Compound; Space group; Case; Method; Remark; Result
N_O in amorphous In-Ga-Zn-O (In:Ga:Zn = 2:3:1); -; at an O site originally bonded to Ga at 1.94 Å, Ga at 2.06 Å, In at 2.23 Å, In at 2.37 Å; DFT (r2SCAN); "a learned potential made the glass; not checked against measurements, and a related check on crystals missed; a single hole may be bound too weakly; one site in one model"; correlation energy U -0.89 eV
zinc blende GaAs; F-43m; Si dopant on an As site (Si_As), charge -1, no free-carrier scattering; PBEsol (partly with r²SCAN force constants) + T-matrix and Boltzmann transport; "the same calculation in r2SCAN missed its lab check on dopants that give free carriers; the defect's scattering is probably a little low"; defect concentration giving ΔκL/κL,0 = −10% at 300 K 7.1e+19 cm^-3
adsorbate-free W(110); -; "surface W atom (bonded to 10 W, and to Al of the adsorbate; level with the adsorbate-free surface's top heavy atom; W-W 2.64 to 3.30 Å, W-adsorbate Al 2.70 Å; one of 2 alike) beside the adsorbed product of the step AlMe3 → AlMe2* + Me*, coverage 0.88 per nm²"; RPBE ΔSCF on r²SCAN+rVV10 geometries; "its lab check passed, but had no case like this; the product may have lower forms"; "W 4f7/2 binding energy (referenced to the Fermi level, calibrated to one measured line) 30.93 eV; W 4f7/2 CLS relative to the substrate component -0.46 eV"
hexagonal AuYSi; P6_3/mmc; r2SCAN structure; DFT (r2SCAN); -; average Fermi velocity 5.55 ×10⁵ m/s
orthorhombic AlZr3N; Cmcm; r2SCAN structure, axes a < c < b; DFT (r2SCAN); -; average Fermi velocity 4.49 ×10⁵ m/s
c-Si; -; Au–C defect pair (Au_Si–C_Si), charge 0, Cs but nearly C3v symmetry, local vibrational mode: the 2nd highest of 2; HSE06 at r²SCAN's lattice; -; harmonic wavenumber for a supercell of 64 lattice sites with single-k-point sampling 648 cm^-1
C2H4 adsorbed on Si-terminated CoSi2(111); -; -; rev-vdW-DF2; this method missed its lab check; "binding energy to the surface (negative if bound) -0.76 eV; formation energy with CH4(g) and H2(g) as reference states 1.59 eV"
V_O near the Al2O3/GaN(0001) interface; -; 3.8 Å into the amorphous Al2O3 from interface 2, the N face, (000-1), of GaN against Al2O3, at a site bonded to 4 Al; hybrid DFT (HSE06); "one site in one model; a metastable level; the glass itself may hold the carrier; this method missed its lab check; includes rebonding"; "vertical CTL from q = 0 to q = +1 with respect to the GaN VBM 1.55 eV; E_rel (q: 0 → +1, after the vertical transition) 1.61 eV; mass-weighted structural difference between the equilibrium geometries in charge states +1 and 0 4.1 amu^½ Å"